DFT results

## nitrogen substituting for oxygen near the interface of amorphous Al₂O₃ on amorphous InGaZn₄O₇, mixed Al/Ga/Zn coordination (1/1/2), 0.3 Å inside a-Al₂O₃ from interface 1
HSE06 results
remark: one site in one model; a metastable level; the glass itself may hold the carrier; includes a wider rearrangement of the stack; not converged with the cell's size; this method missed its lab check; includes rebonding
vertical level above valence band of amorphous InGaZn4O7 (charge +3 to +2): 2.61 eV
relaxation energy after the vertical transition (charge +3 to +2): 1.95 eV
mass-weighted displacement ΔQ between the charge states (+3/+2): 5.0 amu^½ Å